formula; symmetry; system; functional; remark; ω_max(Γ) [cm⁻¹]
Nb₄C₂SeSTe₂; Cm; +0.5% biaxial strain parallel to (100); r²SCAN+D3(BJ); without LO-TO splitting; 588